Simulation summary

Within HSE06 hybrid DFT, Au5Ge [C2/m] (remark: doubtful: it relaxed to a cell whose proportions differ from the given one's by over 8%; without LO-TO splitting) is found to have a highest zone-center phonon frequency of 159 cm-1.